Computed values

La2Pt2Al [C2/c] / r2SCAN / density of electronic states at ε_F: 0.63 per eV per atom
YAg5Te4 [Immm] / r2SCAN with spin–orbit coupling / hole-band spin splitting: 0.00 meV / linear-in-k valence-band spin-splitting parameter: 0.00 eV Å / magnitude of the conduction-band spin splitting: 0.00 meV / linear spin-splitting coefficient of the conduction band: 0.00 eV Å
tetragonal SrZn2Al2 [#139] / r2SCAN / magnitude of the Zn quadrupole coupling constant: 3.42 MHz / highest ν_NQR(Zn): 1.02 MHz / electric field gradient V_zz at Al: -1.21 ×10²¹ V/m² / Al quadrupolar asymmetry parameter η_Q: 0.00 / magnitude of the Al quadrupole coupling constant: 4.30 MHz / highest ν_NQR(Al): 1.29 MHz
rhombohedral Cs2KNp3S8 [#160] / r2SCAN+rVV10 / enthalpy of formation: -1.62 eV/atom
tetragonal LuCu2ScO2Se2 [#99] / r2SCAN shifted to the HSE06 gap / index of refraction at 589 nm for light polarized perpendicular to the c-axis: 3.06 / RI at 589 nm (along c): 2.90
La2PtGa7 [P4mm] / r2SCAN / bulk modulus B_0: 85 GPa
hexagonal Fe3Ge2 [#187] / r2SCAN / imaginary part of the interband dielectric function at 3 eV: 12 / imaginary part of the interband dielectric function at 5 eV: 11
Hf3Cu4Ga2 [C2/m] / r2SCAN / per-atom electron population of the occupied Ga(4p) states: 2.9 / normalized first moment of the occupied Ga 4p projected density of states about E_F: -2.89 eV
tetragonal LaMn2Si2B [#123] / r2SCAN / mean La Bader volume: 20.4 Å^3 / mean Mn Bader volume: 11.4 Å^3 / mean Si Bader volume: 19.8 Å^3 / mean B Bader volume: 11.2 Å^3
monoclinic CoMnO4 [#12] / r2SCAN+U+rVV10 shifted to the HSE06 gap / long-wavelength index of refraction: 2.67 / high-frequency dielectric constant: 7.13 / refractive index at 589 nm: 2.93 / double refraction at long wavelengths: 0.585 / birefringence at 589 nm: 0.700 / optical absorption edge at 1 μm⁻¹ (direct transitions only): 2.55 eV
orthorhombic Y3RuO7 [#20] / r2SCAN / net spin moment: 0.00 Bohr magnetons per atom
CaCu5-type ThNi5 / r2SCAN / elastic constant C11: 262 GPa / elastic constant C12: 141 GPa / elastic constant C13: 111 GPa / elastic constant C33: 307 GPa / elastic constant C44: 72.0 GPa
orthorhombic BaSrMnTe3 [#63] / r2SCAN+rVV10 / m_e*: 0.54 m₀
Ir4Ag2B3 [Amm2] / r2SCAN / minimum iridium–boron bond distance d_min: 2.11 Å / minimum Ag–Ag interatomic distance: 2.81 Å
orthorhombic Mg2Pd2Au7 [#71] / r2SCAN / unscreened intraband plasma energy: 5.21 eV / unscreened plasma energy (minimum over polarisation directions): 4.61 eV / Q_LSP (−ε′/ε″) at 633 nm: 0.50 / fraction of incident sunlight absorbed by an opaque specimen: 35 % / visible light transmission (VLT) through a 10 nm film: 31 % / bandwidth of hyperbolic dispersion: 0.00 eV
Ti4RuRh3 [P4/mmm] / r2SCAN / mean Ti Bader volume: 9.4 Å^3 / mean Ru Bader volume: 20.0 Å^3 / mean Rh Bader volume: 19.8 Å^3
SrNbO2N [I4cm] / r2SCAN / electron density-of-states effective mass: 1.2 m₀ / effective conduction band density of states (300 K): 3.3e+19 cm⁻³ / gap to the next-higher conduction band: 1.34 eV / hole effective mass: 0.57 m₀ / hole density-of-states effective mass: 5.9 m₀ / VB effective density of states at 300 K: 3.6e+20 cm⁻³
monoclinic Y6InAs2Se3 [#12] / r2SCAN+rVV10 / mean Bader effective charge Q_B of Y: 1.73 e / mean Bader effective charge Q_B of In: -1.88 e / mean Bader effective charge Q_B of As: -1.95 e / mean Bader effective charge Q_B of Se: -1.54 e
rhombohedral Cs3Tl3GeBr8 [#166] / r2SCAN+rVV10 / formation energy relative to the convex hull: 78 meV per atom / E_coh: 2.95 eV/atom / calculated density: 4.54 g/cm3 / spin-orbit-corrected formation energy per atom: -1.229 eV/atom
tetragonal Y2PdAl [#123] / r2SCAN / electric field gradient V_zz at Y: 0.54 ×10²¹ V/m² / Y quadrupolar asymmetry parameter η_Q: 0.00 / electric field gradient V_zz at Pd: -2.36 ×10²¹ V/m² / Pd quadrupolar asymmetry parameter η_Q: 0.00 / magnitude of the Pd quadrupole coupling constant: 37.7 MHz / highest ν_NQR(Pd): 11.3 MHz
orthorhombic GeOF2 [#52] / HSE06 / theoretical VBM–CBM gap: 6.19 eV
alpha-lithium praseodymium double tungstate / r2SCAN / electric field gradient V_zz at Li: -0.22 ×10²¹ V/m² / Li quadrupolar asymmetry parameter η_Q: 0.76 / magnitude of the Li quadrupole coupling constant: 0.216 MHz / highest ν_NQR(Li): 0.118 MHz
cubic Fe9Co7 [#221] / r2SCAN / imaginary part of the interband dielectric function at 3 eV: 18 / imaginary part of the interband dielectric function at 5 eV: 4.9
monoclinic TaP2NCl12 [#15] / r2SCAN+rVV10 / per-atom electron population of the occupied Ta(5d) states: 2.7 / tantalum 5d band centre (filled states only, valence band top at zero): -2.72 eV / per-atom electron population of the occupied P(3p) states: 1.5 / phosphorus 3p band centre (filled states only, valence band top at zero): -6.30 eV / per-atom electron population of the occupied N(2p) states: 4.4 / nitrogen 2p band centre (filled states only, valence band top at zero): -3.72 eV
rhombohedral Eu3SnI8 [#166] / r2SCAN+rVV10 / mean Eu Bader volume: 22.0 Å^3 / mean Sn Bader volume: 25.8 Å^3 / mean I Bader volume: 52.1 Å^3
rhombohedral cesium hexabromotungstate(V) [#160] / r2SCAN+U+rVV10 / VB effective density of states at 300 K: 3.3e+20 cm⁻³ / energy offset ΔE to the next same-spin valence band: 0.18 eV / splitting between the highest spin-up and highest spin-down valence states: 0.22 eV
cubic MnAgAu2 [#225] / r2SCAN / lightness (L*): 85 / CIELAB red-green coordinate a*: 1 / color parameter b*: 9 / CIE 1976 a,b chroma: 9
orthorhombic WFeCo [#74] / r2SCAN / logarithmic volume derivative of the magnetic moment: 2.87 / K: 174 GPa
Na2CoS2 [Ibam] / r2SCAN / per-atom electron population of the occupied Co(3d) states: 7.5 / cobalt 3d band centre (filled states only, valence band top at zero): -2.46 eV / per-atom electron population of the occupied S(3p) states: 5.1 / sulfur 3p band centre (filled states only, valence band top at zero): -2.92 eV
tetragonal MoCr2Ni9 [#123] / r2SCAN / density of electronic states at ε_F: 0.86 per eV per atom
triclinic C16H10CdCl2N10S2 [#2] / r2SCAN+rVV10 / bulk modulus B_0: 13 GPa
AgCu3In4Te8 [P1] / r2SCAN+rVV10 / m_e* along a: 0.062 m₀ / m_e* along [01−1]: 0.063 m₀ / electron effective mass at 27° from [1−1−1]: 0.070 m₀